HSE06//r2SCAN+rVV10 gives the reaction N(surface) + 3/2 F2(g) → 3 F(surface) + 1/2 N2(g) on F-modified AlN(0001) surface (3 F per 4 top Al) after exchanging 1.0 N per nm² for 3 F each (surface unit cell of 1.00 nm²) (remark: not checked against measurements; a rebuilt layer, which a real surface needn't reach; the polar slab has an unscreened field) an avg. reaction energy, zero to current coverage of -11.49 eV.

optB88-vdW//rev-vdW-DF2 gives the reaction Rh(MeCp)* → Rh* + (MeCp)* on Rh(100) (remark: this method puts whole depositions too far uphill; a ligand is bound by another atom than usual; an adsorbate's ring lies on the surface, and has nearly left its metal) a reaction energy E_rxn, non-interacting separate adsorbates of -0.19 eV.

HSE06 ΔSCF on r2SCAN+rVV10 geometries gives a C atom (in a molecule with no bond to the surface; bonded to 3 H and Si; one of 2 alike) of intact adsorbed SiMe2(NMe2)2 on amorphous Si₃N₄ surface with 4.3 NH₂ and 4.3 NH groups per nm² (coverage 0.86 × 10¹⁴ cm⁻²) (remark: its lab check passed, but had no case like this; one small patch, and a learned potential made the glass; the surface is metastable, as it has a lower form) a C 1s binding energy (referenced to the vacuum level of the adsorbate-free surface, calibrated to one measured line) of 289.04 eV.

DFT-r2SCAN gives an In atom (bonded to 6 O; 3.45 Å from the defect) at an O vacancy holding two H (charge 0; as two H on metals; the missing O was bonded to 1 In and 2 Ga; nearest metals Ga at 2.1 Å, In at 2.1 Å, Ga at 2.4 Å, Ga at 3.2 Å and In at 3.7 Å) in a-InGaZnO (In:Ga:Zn = 3:2:1) (remark: such values missed their lab check, which had only other elements; a learned potential made the glass) a C_Q(¹¹⁵In) of 300 MHz and an EFG tensor asymmetry of 0.72.

r2SCAN ΔSCF on r2SCAN+rVV10 geometries gives an O atom (bonded to Mo, and to Zn of the surface) of intact adsorbed MoO2Cl2 on pristine (10-10)-oriented slab of wurtzite-phase ZnO (coverage 0.75 × 10¹⁴ cm⁻²) (remark: its lab check passed, but had no case like this; partly dissociated, with a bond stretched by over 18%; at best metastable, as a reacted form is lower) an O 1s XPS shift due to initial-state effects, measured from the substrate's own peak of 1.01 eV.

r2SCAN ΔSCF gives an O atom (of a hydroxyl; neighbours In at 2.08 Å (which has 3 O), In at 2.21 Å (6 O), In at 2.43 Å (5 O); H at 1.017 Å; 1.02 Å from the defect) at interstitial H (charge -1; as a hydroxyl; nearest metals In at 2.6 Å, In at 2.6 Å, In at 2.7 Å, In at 2.8 Å and In at 3.1 Å) in a-InGaZnO (In:Ga:Zn = 10:1:1) (remark: a learned potential made the glass; it may ionize in a larger cell; metals trap two of the electrons, and in HSE06 such forms are almost never as stable as charge +1; without the cell's charged background, about 0.2 eV higher per unit of positive charge) an O 1s binding energy relative to the average for oxygen in the defect-free film of 1.20 eV.

harmonic transition-state theory on optB88-vdW//rev-vdW-DF2 predicts that the reaction NH3* + O* → NH2* + OH* on Sc/Si-terminated ScSi(010) (axes c < a < b) (remark: the same calculation in rev-vdW-DF2 missed its lab check on barriers) has a log10 of the reverse rate coefficient in s⁻¹ per surface site at 300 °C, for unit coverages of the reacting species of 5.0.

ωB97M-V/SMD//B3LYP-D4 gives the second intermediate in the aqueous cleavage of the Si-O bond of Si(OH)2-O in the ring Si(OH)2O(SiH2O)4 (a cluster model of SiO2) by HF with HCl (3 further explicit waters, etchant at 1 mol/L, its parts already together, associative path; at this point: adduct) a Wiberg bond index of the Si–O bond to the leaving group of 0.38, an IAO partial charge of the central Si of 1.93 e, a partial charge on the leaving oxygen from intrinsic atomic orbital analysis of -0.85 e and a Si-F Wiberg bond order (new bond) of 0.53.